First-principles data

Crystal & Case & Method & Result \\
\hline
an intermediate of the gas-phase silylation IrCl(CO)3 + SiH2Cl2 → Ir(SiHCl2)(CO)3 + HCl & singlet, whose only reacting bonds are the old Ir-Cl and the new Ir-Si & ωB97X-D3(BJ) & d(Ir–Cl) for the bond broken by the reaction 2.43 Å; Ir-Cl Mayer bond order (bond broken by the reaction) 0.65; d(H–Si) for the bond broken by the reaction 2.78 Å; H-Si Mayer bond order (bond broken by the reaction) 0.04; Ir–Si separation for the bond created by the reaction 2.34 Å; bond order (Mayer) of the Ir–Si bond formed on going from reactants to products 0.80 \\
the reactant complex of the gas-phase protolysis IrCl(CO)3 + HN(CH3)2 → Ir(N(CH3)2)(CO)3 + HCl & singlet & ωB97X-D3(BJ) & d(Ir–Cl) for the bond broken by the reaction 2.38 Å; Ir-Cl Mayer bond order (bond broken by the reaction) 0.67; d(H–N) for the bond broken by the reaction 1.02 Å; H-N Mayer bond order (bond broken by the reaction) 0.94; Ir–N separation for the bond created by the reaction 2.34 Å; bond order (Mayer) of the Ir–N bond formed on going from reactants to products 0.18 \\